Simulation summary

Calculations on an isolated sheet of Zr2TaSe6 (R-3, No. 148) (1 layer thick) with rVV10 (remark: doubtful: the average over energy may be far from the value at the Fermi level itself, and can even change the other way) yield a density of states N(E) averaged over approximately E_F ± 0.2 eV of 0.459 states/eV per atom.
Calculations on a (100)-oriented surface of CoIn2 (Fddd, No. 70) (slab thickness = 5.2 Å) with HISS yield a density of states N(E) averaged over approximately E_F ± 0.2 eV of 0.319 states/eV per atom, a spin polarization near the Fermi level of 19.07 % and a maximum site-projected spin moment of 1.905 μB.
With DFT-r2SCAN, we obtain for HfPdSi (P-62m) a density of states N(E) averaged over approximately E_F ± 0.2 eV of 0.358 states/eV per atom.
With r2SCAN+rVV10, we obtain for a (001)-oriented surface of PtPd4Cu4 (I4/mmm, No. 139) (slab thickness = 7.4 Å) (remark: doubtful) a density of states N(E) averaged over approximately E_F ± 0.2 eV of 0.741 states/eV per atom.
With DFT-PBEsol, we obtain for a (100)-oriented surface of Ti2CoIn (C2/m, No. 12) (slab thickness = 12.3 Å) a density of states N(E) averaged over approximately E_F ± 0.2 eV of 0.926 states/eV per atom.
Calculations on LaTaGe (P4/nmm, No. 129) with optB88-vdW yield a density of states N(E) averaged over approximately E_F ± 0.2 eV of 0.749 states/eV per atom.
With DFT-r2SCAN, we obtain for a (110)-oriented surface of Ba5Ga2Bi5 (C2/m, No. 12) (slab thickness = 13.4 Å) a density of states N(E) averaged over approximately E_F ± 0.2 eV of 0.367 states/eV per atom.
With HISS+SOC, we obtain for a (001) slab of ZrAgAl (thickness: approx. 11 Å, indexing: ordered cell, substitution: Au for outermost Ag) a density of states N(E) averaged over approximately E_F ± 0.2 eV of 0.366 states/eV per atom.